Calculated properties

1. Ta4SbSe2 (#139): r²SCAN+D4 density 12.15 g/cm³, energy above competing phases 315 meV/atom, states at Fermi level 0.90 per eV per atom
2. Rh7Au5Be10 (#38): DFT (r2SCAN) density 11.58 g/cm³, energy above competing phases 9 meV/atom, cohesive energy 4.75 eV/atom, states at Fermi level 0.23 per eV per atom
3. Ni3Cu2 (#12): DFT-PBEsol density 9.39 g/cm³, states at Fermi level 1.15 per eV per atom
4. BiSnTe3 (R3m): r²SCAN+rVV10 density 7.11 g/cm³, energy above competing phases 24 meV/atom, cohesive energy 2.93 eV/atom, states at Fermi level 0.53 per eV per atom